Calculated properties

1. ScCrF5 (C2/c): r2SCAN+U+rVV10 density 3.13 g cm⁻³, energy relative to competing phases 39 meV per atom
2. CuC4N3 (Ima2): r²SCAN total magnetic moment per atom 0.00 Bohr magnetons per atom